Tl₂MnSnCl₆(112̄0) (R3̄, No. 148), 7.4 Å film
functional: DFT (r2SCAN)
remark: not the ground state
mean distance to the closest neighbouring atom: 2.575 Å
height difference between the highest and lowest nuclei in the film: 6.837 Å
minimum atomic pair distance r_min: 2.327 Å

AuIn₂Sn₂Sb(112̄0) (R3̄m, No. 166), 10.7 Å film
functional: TM
electron work function: 4.15 eV

YIn₆(1 0 1) (P4/nbm, No. 125), 7.7 Å film
functional: DFT (r2SCAN)
electron work function: 4.24 eV

BaCaSi(0 1 0) (Pnma, No. 62), 12.5 Å film
functional: DFT (r2SCAN)
mean distance to the closest neighbouring atom: 3.090 Å
height difference between the highest and lowest nuclei in the film: 10.73 Å
minimum atomic pair distance r_min: 2.907 Å

Hg₄Po₃Te (Pm3̄m, No. 221)
functional: SCAN
remark: doubtful: it includes the strain energy of another functional's geometry
mixing enthalpy with respect to Fm3̄m HgPo and Fm3̄m HgTe: 3.458 meV/atom

Hg2Zn6S5Se3 (P3m1), Te substituting for S (site 4 of 5), 1 in 15
functional: hybrid DFT (HSE06)
remark: doubtful: it includes the strain energy of another functional's geometry
substitutional energy: 0.78 eV

TaPt₂(1 1 0) (I4/mmm, No. 139), 11.9 Å film
functional: hybrid DFT (HSE06)
computed VBM–CBM gap: 0.00 eV

MgGa₂Al₂ (I4/mmm, No. 139)
functional: PET-OMat-S (machine-learned potential)
remark: without LO-TO splitting
highest optical phonon frequency at Γ: 283 cm^-1